DFT results

With r²SCAN+SOC, we obtain for niobium chromium germanide (NbCrGe) (space group #189) a magnetocrystalline anisotropy field μ₀H_A of 1.5 T. With r²SCAN+SOC, we obtain for intermetallic CrAu₈Ga₂ (space group #12) a magnetocrystalline anisotropy field μ₀H_A of 1.6 T.